[r2SCAN meta-GGA] bixbyite dysprosium(III) oxide, point defect Ar_i (remark: the guest may have taken a host atom's site; this charge state isn't settled): net atomic charge of Ar from Bader analysis, defect charge state +2 = -0.04 e, net atomic charge of Ar from Bader analysis, defect charge state +1 = -0.05 e